When Sc4MgHfOs4 in P4/m is calculated with DFT-PBEsol, the cell volume per atom is 17.1 Å^3/atom. We ran DFT-r2SCAN on BeGa2GeN4 in Pmn21 and found that its G is 131 GPa and its elastic modulus is 322 GPa.